First-principles data

[TASK] SrSeO4 (space group Cmcm, no. 63), (100) slab, 11.2 Å film: valence band maximum below the vacuum level = 7.82 eV
[PBEsol] Pt3Pd7 (space group C2/m, no. 12), (100) slab, 20.6 Å film: density of states within about 0.2 eV of the Fermi energy = 1.979 states/eV per atom